Calculated properties

Within PBEsol+SOC, a neutral H vacancy (site 2 of 3) in LiH3NI (P21) (48-atom cell) is found to have a net spin magnetization integrated over the cell of 0.992 μB, a maximum atom-resolved spin moment of 0.574 μB and a largest orbital moment magnitude on any atom of 0.009 μB.
Within r2SCAN, the point defect N_O (5-fold site) in Na2AuCoO4 (Amm2, no. 38) (on 1 of 16 sublattice sites) (remark: not the ground state) is found to have a net spin magnetization integrated over the cell of 9 μB and a maximum atom-resolved spin moment of 1.920 μB.